Calculated properties

At the HSE06-D3(BJ)//r2SCAN+rVV10 level, the reaction Si-O-H* + Zr(NMe2)4 → Si-O-Zr(NMe2)3* + HNMe2 (next cycle's ligand exchange; following O-H* + SiCl4 → O-SiCl3* + HCl and then O-SiCl3* + H2O → O-SiCl2(OH)* + HCl and then O-SiCl2(OH)* + H2O → O-SiCl(OH)2* + HCl and then O-SiCl(OH)2* + H2O → O-Si(OH)3* + HCl; the grafted Si is bonded to one O of the surface) on α-cristobalite SiO2(101) surface with 4.9 single silanol groups/nm² (1.63 nm² surface cell) (remark: not checked against measurements) shows an adsorption energy prior to reaction (negative values indicate binding) of -1.52 eV, a reaction energy after byproduct desorption, relative to the separated reactants of -1.44 eV, a ΔE from infinitely separated reactants to infinitely separated products for the best of the sites tested of -1.71 eV, a pre-desorption reaction energy E_rxn (vs. separated reactants) of -2.08 eV and a ΔE for desorption of the volatile product of 0.64 eV.